Computed values

Cd3BeSe4 (I-42m) was studied in the study of doping limits (r2SCAN, against HSE06's band edges), where its lowest Fermi level attainable by p-type doping, referenced to the VBM equals -0.21 eV and its n-type doping limit below the CBM equals -0.49 eV. Within the study of doping limits (r2SCAN+rVV10, against HSE06's band edges), SnSbSe2Cl (C2/m) is found to have a lowest Fermi level attainable by p-type doping, referenced to the VBM of 0.12 eV. Within the study of doping limits (r2SCAN+rVV10, against HSE06's band edges), In2TeSe4 (I4/m) is found to have a lowest Fermi level attainable by p-type doping, referenced to the VBM of 0.54 eV and a max(n-type doping limit below CBM, p-type doping limit above VBM) of 0.54 eV. Na2ZnSnO4 (Pc) was studied in the study of doping limits (r2SCAN+rVV10, against HSE06's band edges), where its lowest Fermi level attainable by p-type doping, referenced to the VBM equals 1.49 eV and its n-type doping limit below the CBM equals -1.068 eV. Within the study of doping limits (r2SCAN+rVV10, against HSE06's band edges), ZnAlSbTe (Pmn21) is found to have a lowest Fermi level attainable by p-type doping, referenced to the VBM of 0.05 eV and an n-type doping limit below the CBM of 0.86 eV. Within the study of doping limits (r2SCAN, against HSE06's band edges), InAl2P3 (Imm2) is found to have a lowest Fermi level attainable by p-type doping, referenced to the VBM of -0.17 eV, an n-type doping limit below the CBM of -0.50 eV and a max(n-type doping limit below CBM, p-type doping limit above VBM) of -0.17 eV. Within the study of doping limits (r2SCAN, against HSE06's band edges), Ba(N3)2 (P21/m) is found to have a lowest Fermi level attainable by p-type doping, referenced to the VBM of 2.86 eV. Within the study of doping limits (r2SCAN, against HSE06's band edges), TiSnO4 (Pmn2_1) is found to have a lowest Fermi level attainable by p-type doping, referenced to the VBM of 1.31 eV, an n-type doping limit below the CBM of -0.23 eV and a lower of the n-type and p-type doping limits of -0.23 eV. Within the study of doping limits (r2SCAN+rVV10, against HSE06's band edges), AgCuZnSiTe4 (I-4) is found to have a lowest Fermi level attainable by p-type doping, referenced to the VBM of -0.01 eV and an n-type doping limit below the CBM of 1.249 eV. antifluorite magnesium germanide was studied in the study of doping limits (r2SCAN, against HSE06's band edges), where its lowest Fermi level attainable by p-type doping, referenced to the VBM equals -0.57 eV and its n-type doping limit below the CBM equals -0.572 eV. Within the study of doping limits (r2SCAN+rVV10, against HSE06's band edges), Ca3MoO6 (P2_1/c) is found to have a lowest Fermi level attainable by p-type doping, referenced to the VBM of 1.90 eV and an n-type doping limit below the CBM of -0.28 eV. Within the study of doping limits (r2SCAN+rVV10, against HSE06's band edges), zinc-blende CdTe (F-43m) is found to have a lowest Fermi level attainable by p-type doping, referenced to the VBM of -0.25 eV and an n-type doping limit below the CBM of -0.281 eV. yttrium indium oxide (Ibca) was studied in the study of doping limits (r2SCAN, against HSE06's band edges), where its lowest Fermi level attainable by p-type doping, referenced to the VBM equals 0.80 eV and its n-type doping limit below the CBM equals -0.57 eV. Within the study of doping limits (r2SCAN, against HSE06's band edges), orthorhombic-I zirconium dioxide is found to have a lowest Fermi level attainable by p-type doping, referenced to the VBM of 1.18 eV. Within the study of doping limits (r2SCAN, against HSE06's band edges), Sr2Hf7O16 (R-3) is found to have a lowest Fermi level attainable by p-type doping, referenced to the VBM of 1.22 eV and an n-type doping limit below the CBM of 0.79 eV. Within the study of doping limits (r2SCAN+rVV10, against HSE06's band edges), Cu2CdSnTe2S2 (C2) is found to have a lowest Fermi level attainable by p-type doping, referenced to the VBM of 0.10 eV, an n-type doping limit below the CBM of 0.31 eV and a max(n-type doping limit below CBM, p-type doping limit above VBM) of 0.31 eV. ZnIn2SnO6 (Ibca) was studied in the study of doping limits (r2SCAN, against HSE06's band edges), where its lowest Fermi level attainable by p-type doping, referenced to the VBM equals 2.14 eV and its n-type doping limit below the CBM equals -0.82 eV. Within the study of doping limits (r2SCAN, against HSE06's band edges), Cs2MgTe2 (Ibam) is found to have a lowest Fermi level attainable by p-type doping, referenced to the VBM of -0.06 eV. Na2CdSiO4 (Pc) was studied in the study of doping limits (r2SCAN, against HSE06's band edges), where its lowest Fermi level attainable by p-type doping, referenced to the VBM equals 1.65 eV and its n-type doping limit below the CBM equals 0.33 eV. InSiO3 (P-31m) was studied in the study of doping limits (r2SCAN, against HSE06's band edges), where its lowest Fermi level attainable by p-type doping, referenced to the VBM equals 1.30 eV. zinc-blende CdS (F-43m) was studied in the study of doping limits (r2SCAN+rVV10, against HSE06's band edges), where its lowest Fermi level attainable by p-type doping, referenced to the VBM equals -0.08 eV and its n-type doping limit below the CBM equals -0.87 eV. Ca12Ga14O33 (I-4) was studied in the study of doping limits (r2SCAN, against HSE06's band edges), where its lowest Fermi level attainable by p-type doping, referenced to the VBM equals 1.37 eV. Within the study of doping limits (r2SCAN+rVV10, against HSE06's band edges), ZnAlAsSe (Pmn21) is found to have a lowest Fermi level attainable by p-type doping, referenced to the VBM of 0.34 eV, an n-type doping limit below the CBM of 0.66 eV and a lower of the n-type and p-type doping limits of 0.34 eV. CuTaO3 (R-3c) was studied in the study of doping limits (r2SCAN, against HSE06's band edges), where its lowest Fermi level attainable by p-type doping, referenced to the VBM equals 0.44 eV and its n-type doping limit below the CBM equals 1.729 eV.